Calculated properties

r²SCAN+rVV10 gives La₄GeTeSe₂ [P2/m] a closest La–Se contact distance of 3.04 angstrom, a closest La–Ge contact distance of 3.05 angstrom and a closest La–Te contact distance of 3.19 angstrom.

r²SCAN predicts that Pt₄Mg₄Sr₃ [Immm] has a closest Mg–Pt contact distance of 2.75 angstrom and a closest Sr–Pt contact distance of 3.13 angstrom.

r²SCAN gives CuPtLa₂ [Pmc2₁] a closest Pt–Cu contact distance of 2.80 angstrom, a closest La–Pt contact distance of 3.06 angstrom and a closest La–Cu contact distance of 3.07 angstrom.

r²SCAN gives Cs₇O [P6̄m2] a closest Cs–O contact distance of 2.74 angstrom and a shortest Cs–Cs bond length of 3.77 angstrom.

r²SCAN+U gives RhCuLi₂F₈ [Cmmm] a closest Cu–F contact distance of 1.85 angstrom, a closest Rh–F contact distance of 1.89 angstrom and a closest Li–F contact distance of 1.94 angstrom.

r²SCAN+rVV10 predicts that (NH4)2PO3F [Pna21] has a closest N–H contact distance of 1.02 angstrom, a closest P–O contact distance of 1.50 angstrom and a closest P–F contact distance of 1.61 angstrom.

r²SCAN gives OsPuB₂ [Pnma] a shortest B–B bond length of 1.75 angstrom, a closest Os–B contact distance of 2.25 angstrom and a closest Pu–B contact distance of 2.62 angstrom.

r²SCAN+rVV10 gives C₁₇H₁₄O₅S [P1̄] a closest C–H contact distance of 1.08 angstrom, a closest C–O contact distance of 1.21 angstrom, a shortest C–C bond length of 1.36 angstrom and a closest O–S contact distance of 1.43 angstrom.

r²SCAN predicts that Pt₃Pa [P6₃/mmc] has a shortest Pt–Pt bond length of 2.83 angstrom and a closest Pa–Pt contact distance of 2.86 angstrom.

r²SCAN predicts that Au₄Ba₂GeSi₃ [P4̄m2] has a closest Au–Si contact distance of 2.60 angstrom, a closest Au–Ge contact distance of 2.64 angstrom and a closest Ba–Ge contact distance of 3.46 angstrom.

r²SCAN+U predicts that Mg30MnFeO32 [P4/mmm] has a closest Fe–O contact distance of 2.05 angstrom, a closest Mg–O contact distance of 2.05 angstrom and a closest Mn–O contact distance of 2.16 angstrom.

r²SCAN gives Ti4RhCu [P4/mmm] a closest Ti–Rh contact distance of 2.67 angstrom and a closest Ti–Cu contact distance of 2.69 angstrom.

r²SCAN gives Pd₇YTe₂ [I4/mmm] a closest Pd–Te contact distance of 2.68 angstrom, a shortest Pd–Pd bond length of 2.90 angstrom and a closest Y–Pd contact distance of 2.90 angstrom.

r²SCAN+rVV10 predicts that NaFr₂I [P4/mmm] has a closest Fr–I contact distance of 4.02 angstrom and a closest Fr–Na contact distance of 4.56 angstrom.

r²SCAN gives Nb₂Eu₄Na₂K₂O₁₃ [C2/c] a closest Nb–O contact distance of 1.84 angstrom, a closest Na–O contact distance of 2.26 angstrom, a closest Eu–O contact distance of 2.34 angstrom and a closest K–O contact distance of 2.80 angstrom.

r²SCAN gives SnPd₄La₂Si₃ [P4̄m2] a closest Pd–Si contact distance of 2.44 angstrom, a closest Pd–Sn contact distance of 2.63 angstrom and a closest La–Pd contact distance of 3.28 angstrom.